Calculated properties

| Formula | Space group | System | Functional | Remark | Result |
|---|---|---|---|---|---|
| BiIr₂O₆ | P3̄1m | (112̄0) surface plane, slab thickness = 7.9 Å | HISS | not the ground state; doubtful: it includes the strain energy of another functional's geometry | surface energy 1.1 J/m² |
| WMo3S2Te6 | Pm | neutral Te vacancy (site 1 of 6), 24-atom cell | DFT (LDA) | - | density of states within about 0.4 eV of the Fermi level 0.447 states/eV per atom |